Computed values

bare Ru(0001), reaction MoO2(acac)2 → C10H13MoO6* + H* (by C-H scission; MoO2(acac)2 = bis(acetylacetonato)dioxomolybdenum), 1.57 nm² cell; RPBE//r2SCAN+rVV10 (remark: r2SCAN+rVV10 missed its lab check on barriers; a bond of the adsorbed molecule is much longer than in the gas; a structure isn't fully relaxed); transition-state energy relative to the adsorbed state 0.18 eV
H-terminated Si(110) (one H per top-layer Si atom), reaction RuCp2 → Ru(C5H5)* + C5H5* (opening one of the surface's Si-Si bonds; RuCp2 = bis(cyclopentadienyl)ruthenium), simulation cell cross-section 1.25 nm²; ωB97M-V//r2SCAN+rVV10 (remark: r2SCAN+rVV10 missed its lab check on barriers; from a constrained structure, not a true saddle); transition-state energy relative to the adsorbed state 3.78 eV; transition-state energy relative to the separated reactants 3.26 eV
a-HfO2 with a surface OH coverage of 6.7 per nm², reaction O-H* + Y(MeCp)3 → O-Y(MeCp)2* + MeCpH (Y(MeCp)3 = tris(methylcyclopentadienyl)yttrium), simulation cell cross-section 1.19 nm²; ωB97M-V//r2SCAN+rVV10 (remark: r2SCAN+rVV10 missed its lab check on barriers; a lower path may exist; crowded by its periodic images; one patch of a glass that a learned potential made); transition-state energy relative to the adsorbed state 0.94 eV
bare TiN(100), reaction Ru(cymene)(chd) → Ru(chd)* + cymene* (Ru(cymene)(chd) = (1,3-cyclohexadiene)(p-cymene)ruthenium) at a full inhibitor layer of acetylacetone (enol) (bound by Hacac → C5H7O2* + ½ H2; 3.4 per nm²), less one molecule per cell,, 1.78 nm² cell; r2SCAN+rVV10 (remark: not checked against measurements; from a constrained structure, not a true saddle; its electronic state is in doubt); transition-state energy relative to the adsorbed state 5.07 eV
amorphous Si3N4 with 4.3 NH2 and 4.3 NH per nm², carrying the product of RuCpEt(CO)2 → RuC9H10O2* (with new covalent bonds), reaction Ru(C5H5)Et(CO)2* + H2 → RuHEt(CO)2* + CpH, simulation cell cross-section 1.16 nm²; optB88-vdW//r2SCAN+rVV10 (remark: not checked against measurements; its edge-sharing tetrahedra may be unusually reactive; one patch of a glass that a learned potential made; the reference surface relaxed to a lower form; the slab has a lower form); transition-state energy relative to the adsorbed state 1.78 eV; transition-state energy relative to the separated reactants 1.66 eV; E(adsorbed products) − E(separated reactants) 1.11 eV; overall energy change of reaction from isolated reactants to isolated products 1.95 eV; energy cost of desorbing the volatile by-product 0.84 eV
a-Al2O3 with a surface OH coverage of 7.2 per nm², reaction C8H11O2Si* + H2 → C8H12O2Si + H* at a full inhibitor layer of trimethoxy(phenyl)silane (bound by SiPh(OMe)3 + H* → SiC8H11O2* + CH4O; 1.8 per nm²), simulation cell cross-section 1.11 nm²; optB88-vdW//r2SCAN+rVV10 (remark: r2SCAN+rVV10 missed its lab check on layers' densities and losses; a higher saddle may lie on the way; one patch of a glass that a learned potential made; the slab has a lower form); transition-state energy relative to the adsorbed state 2.12 eV; transition-state energy relative to the separated reactants 2.00 eV
a-SiO2 with a surface OH coverage of 4.1 per nm², reaction C4H11O2Si* + H2O → C4H12O3Si + H* at a full inhibitor layer of butyltrihydroxysilane (bound by Si(nBu)(OH)3 + H* → SiC4H11O2* + H2O; 2.8 per nm²), simulation cell cross-section 1.45 nm²; r2SCAN+rVV10 (remark: this method missed its lab check on layers' densities and losses; one patch of a glass that a learned potential made; the slab has a lower form); transition-state energy relative to the adsorbed state 1.68 eV; transition-state energy relative to the separated reactants 0.86 eV; E(adsorbed products) − E(separated reactants) -0.15 eV; overall energy change of reaction from isolated reactants to isolated products 1.13 eV; energy cost of desorbing the volatile by-product 1.28 eV
bare Mo(110) slab, reaction C2H5O* → C2H4O + H* at a full inhibitor layer of ethanol (bound by EtOH → C2H5O* + ½ H2; 5.9 per nm²), simulation cell cross-section 1.54 nm²; rev-vdW-DF2//r2SCAN+rVV10 (remark: r2SCAN+rVV10 missed its lab check on layers' densities and losses; the initial surface has a lower form); barrier height 0.57 eV; E_rxn, adsorbed final state -0.14 eV; reaction energy with products at infinite separation 1.31 eV
bare Cu(110) slab, reaction Ru(tmm)(CO)3 → Ru(tmm)(CO)2* + CO* (Ru(tmm)(CO)3 = tricarbonyl(trimethylenemethane)ruthenium), simulation cell cross-section 1.08 nm²; rev-vdW-DF2//r2SCAN+rVV10 (remark: r2SCAN+rVV10 missed its lab check on barriers; a higher saddle may lie on the way; the adsorbed molecule has a nearly broken bond); transition-state energy relative to the adsorbed state 0.86 eV
hydroxylated monoclinic ZrO2(-111), with 4.5 bridging OH per nm², carrying the product of O-H* + MoCp2H2 → O-MoH2(C5H5)* + CpH, reaction MoH2(C5H5)* + H2 → MoH3(C5H5)* + H* (with that H on an atom that held the fragment), simulation cell cross-section 1.33 nm²; ωB97M-V//r2SCAN+rVV10 (remark: not checked against measurements; a higher saddle may lie on the way; an unconfirmed saddle); transition-state energy relative to the adsorbed state 0.51 eV; transition-state energy relative to the separated reactants 0.32 eV
a-MoO3 surface (4.1 OH nm⁻²) representing the native oxide of molybdenum, reaction O-H* + Ru(cymene)(chd) → O-Ru(chd)(cymene·H)* (Ru(cymene)(chd) = (1,3-cyclohexadiene)(p-cymene)ruthenium), simulation cell cross-section 1.46 nm²; r2SCAN+rVV10 (remark: this method missed its lab check on barriers; a lower path may exist; a spin crossing wasn't calculated; a structure isn't fully relaxed; its electronic state is in doubt; one patch of a glass that a learned potential made); transition-state energy relative to the adsorbed state 1.80 eV; transition-state energy relative to the separated reactants -0.16 eV
Cu native-oxide surrogate, Cu2O(100) with 5.6 bridging OH per square nanometer, reaction Si(nPr)(OMe)3 → Si(nPr)(OMe)2* + OMe* (with one of the surface's OH pulled off it and onto the Si in the product's settled form, so that the unit has no bond to the surface; Si(nPr)(OMe)3 = trimethoxy(propyl)silane), simulation cell cross-section 1.43 nm²; rev-vdW-DF2//r2SCAN+rVV10 (remark: r2SCAN+rVV10 missed its lab check on barriers; a lower path may exist); transition-state energy relative to the adsorbed state 1.18 eV; transition-state energy relative to the separated reactants 0.26 eV
a-TiO2, 4.1 OH·nm⁻², with O-Ru(C5H5)* from ruthenocene (O-H* + RuCp2 → O-Ru(C5H5)* + CpH), reaction Ru(C5H5)* + H2 → RuH* + CpH, simulation cell cross-section 1.46 nm²; rev-vdW-DF2//r2SCAN+rVV10 (remark: not checked against measurements; a higher saddle may lie on the way; includes a rearrangement of the surface; one patch of a glass that a learned potential made; the adsorbed and transition states count from slightly different forms of the surface; the reference surface relaxed to a lower form); transition-state energy relative to the adsorbed state 1.27 eV
native oxide of Co metal (wurtzite CoO(0001) model, 5.7 bridging OH groups per nm²), reaction C2H5O* → C2H4O + H* at a full inhibitor layer of ethanol (bound by EtOH + OH* → C2H5O* + H2O; 5.7 per nm²), simulation cell cross-section 1.40 nm²; r2SCAN+rVV10 (remark: this method missed its lab check on layers' densities and losses; an unconfirmed saddle; the saddle may be that of another motion); barrier height 1.31 eV
clean distorted cubic-phase TaN(100), reaction MoCl5 → MoCl4* + Cl*, simulation cell cross-section 1.54 nm²; RPBE//r2SCAN+rVV10 (remark: r2SCAN+rVV10 missed its lab check on barriers; from a constrained structure, not a true saddle; includes a rearrangement of the surface; its electronic state is in doubt; the ideal slab's distortion is peculiar to this cell); transition-state energy relative to the adsorbed state 1.04 eV